DFT results

| Crystal | Case | Method | Remark | Initial-state oxygen 1s core-electron binding energy minus its mean value in the film without defects [eV] | Initial-state oxygen 1s core-electron binding energy minus that of the same atom without the defect [eV] |
|---|---|---|---|---|---|
| low-density amorphous InGaZnO<sub>4</sub> (5.53 g/cm³) | O atom (neighbours Ga at 1.82 Å (which has 4 O), Zn at 1.98 Å (5 O), In at 2.14 Å (4 O); 2.4 Å from the defect) at an O vacancy (charge 0; the missing O was bonded to 1 In and 2 Ga; nearest metals Ga at 1.6 Å, In at 1.7 Å, Ga at 2.5 Å, Zn at 3.0 Å and Ga at 3.5 Å) | r2SCAN meta-GGA | not checked against measurements; a learned potential made the glass; with the core hole its sign may differ | -0.09 | 0.40 |